DFT results

[DFT (r2SCAN)] Cu at the interface of a Σ7 (0001) twist bicrystal of hcp Ru, substitutional at Ru site, 2.26 solute atoms/nm² (remark: the solute changed the boundary's structure): shortest Cu-Ru distance = 2.46 Å, Bader charge of the Cu solute = 0.05 e, expansion normal to the boundary, relative to the clean one = 0.00 Å